First-principles data

Calculations on Mn₄GaAlP₄ (space group C2/m) with DFT (PBEsol) yield a density of states within about 0.2 eV of the Fermi energy of 0.884 states/eV per atom, a spin polarisation in the vicinity of the Fermi level of -30.78 % and a highest spin moment of any atom of 0.444 Bohr magnetons.